First-principles data

When the (100) face of VWO<sub>4</sub> (#65) (10.0 Å slab) is calculated with PBE (remark: doubtful), the largest local magnetic moment (spin contribution) is 1.941 μB.
We ran PBE on a neutral Al vacancy defect (next to 1 As and 3 P) in ordered AlP<sub>0.5</sub>As<sub>0.5</sub> (#156) (periodic cell with 36 atoms) and found that its largest local magnetic moment (spin contribution) is 0.151 μB.